r2SCAN gives triclinic AgRh(PO4)2 [P-1, No. 2] a root-mean-square displacement of Ag along one axis at 298 K of 0.097 Å, a root-mean-square displacement of Rh along one axis at 298 K of 0.062 Å, a root-mean-square displacement of P along one axis at 298 K of 0.069 Å and a root-mean-square displacement of O along one axis at 298 K of 0.095 Å. r2SCAN+U predicts that orthorhombic ZnFeF4 [Cmmm, No. 65] has a root-mean-square displacement of Zn along one axis at 298 K of 0.088 Å, a root-mean-square displacement of Fe along one axis at 298 K of 0.083 Å and a root-mean-square displacement of F along one axis at 298 K of 0.111 Å. r2SCAN predicts that cubic neodymium ruthenate (Nd2Ru2O7) [Fd-3m, No. 227] has a root-mean-square displacement of Nd along one axis at 298 K of 0.080 Å, a root-mean-square displacement of Ru along one axis at 298 K of 0.054 Å and a root-mean-square displacement of O along one axis at 298 K of 0.073 Å. r2SCAN+rVV10 predicts that rhombohedral Rb6CaI8 [R-3, No. 148] has a root-mean-square displacement of Rb along one axis at 298 K of 0.189 Å, a root-mean-square displacement of Ca along one axis at 298 K of 0.160 Å and a root-mean-square displacement of I along one axis at 298 K of 0.183 Å. r2SCAN predicts that orthorhombic strontium zinc oxide (SrZnO2) [Pnma, No. 62] has a root-mean-square displacement of Sr along one axis at 298 K of 0.079 Å, a root-mean-square displacement of Zn along one axis at 298 K of 0.077 Å and a root-mean-square displacement of O along one axis at 298 K of 0.087 Å. r2SCAN predicts that tetragonal NaPrO2 [I4_1/amd, No. 141] has a root-mean-square displacement of Na along one axis at 298 K of 0.150 Å, a root-mean-square displacement of Pr along one axis at 298 K of 0.072 Å and a root-mean-square displacement of O along one axis at 298 K of 0.091 Å. r2SCAN gives clinoenstatite-type magnesium metagermanate a root-mean-square displacement of Mg along one axis at 298 K of 0.073 Å, a root-mean-square displacement of Ge along one axis at 298 K of 0.061 Å and a root-mean-square displacement of O along one axis at 298 K of 0.075 Å. r2SCAN+rVV10 gives rhombohedral SrCa8As6 [R-3, No. 148] a root-mean-square displacement of Sr along one axis at 298 K of 0.111 Å, a root-mean-square displacement of Ca along one axis at 298 K of 0.117 Å and a root-mean-square displacement of As along one axis at 298 K of 0.106 Å.